Within PBE, ZrTaCSi in R3m (under an applied pressure of 4 GPa) is found to have a lattice constant a of 3.201 Å, a lattice constant c of 20.00 Å, a density of 8.767 g/cm³, a mean distance to the nearest neighbour of 2.342 Å, a shortest distance from Zr to its first shell of neighbours of 2.280 Å and a longest distance from Zr to its first shell of neighbours of 2.280 Å.
Within r²SCAN, EuBi3 in P4/mmm is found to have a formation energy of -0.51 eV/atom.
Within PBE, Be12Ti in I4/mmm (+0.75% (100) biaxial strain) is found to have a volume of 8.7 Å³/atom.
Co3Sn2 in R-3m (+4.5% equibiaxial strain in (0001), other strain components zero) was studied in PBEsol, where its density of states within about 0.2 eV of the Fermi level equals 1.296 states/eV per atom, its spin polarisation near the Fermi level equals -44.11 %, its largest spin moment on one atom equals 0.638 μB, its energy relative to the unstrained cell equals 58.27 meV/atom and its mean in-plane stress, positive in tension equals 12.25 GPa.
LiAg5Pb2 in Pm was studied in PET-MAD-S 1.6 (machine-learned potential) (remark: without LO-TO splitting), where its highest zone-center phonon frequency equals 275 cm-1.
Within PBE0, ordered In0.5Ga0.5P0.5As0.5 in P3m1 is found to have a theoretical smallest direct gap of 1.049 eV.
tetragonal BaTiO3 was studied in MACE-MPA-0 (machine-learned potential), where its formation energy equals -3.23 eV/atom. Experiment gives it a formation enthalpy of -1659.8 kJ/mol (298 K).
Within r²SCAN, Hf4CN3 in C2/m (C2/m ordering, 42% unlike pairs) is found to have a density of 13.60 g/cm³, a mean distance to the nearest neighbour of 2.250 Å, a lattice constant a of 10.17 Å, a lattice constant b of 4.534 Å, a lattice constant c of 9.095 Å and a β of the conventional cell of 116.6 °.